According to WC, the (11-20) surface of ScSH [P-6m2] (thickness t = 5.2 Å) has a theoretical band gap Eg of 0.9 eV.
At the PBEsol+DMFT level, the (110) surface of Fe4Pt5 [I4/mmm] (thickness t = 11.4 Å) shows a theoretical band gap Eg of 0.0 eV.
According to DFT-HSE06, the (010) surface of Na2TlAs [P21/m] (thickness t = 11.3 Å) has a theoretical band gap Eg of 0.9 eV.
According to DFT-r2SCAN, the (110) surface of RhAuCuZn [F-43m] (8.5 Å film) has a theoretical band gap Eg of 0.0 eV.
At the optPBE-vdW level, the (11-20) surface of NiAgCu2In2 [P3m1] (thickness t = 6.6 Å) shows a theoretical band gap Eg of 0.0 eV.
At the DFT-HSE06 level, AgCuAlInTe4 [I-4] shows a theoretical band gap Eg of 1.0 eV.
At the DFT-PBEsol level, La8Bi2SbAs3Te2 [P-1] shows a theoretical band gap Eg of 0.0 eV.
At the DFT-HSE06 level, Mg2Hg2Zn3S7 [Cm] shows a theoretical band gap Eg of 2.4 eV.